Computed values

According to r2SCAN, YPt₂Pd₃(0001) (space group R3̄m) (14.0 Å slab) has a mean distance to the closest neighbouring atom of 2.794 Å, a vertical distance between the film's topmost and bottommost nuclei of 12.09 Å and a shortest interatomic contact of 2.774 Å.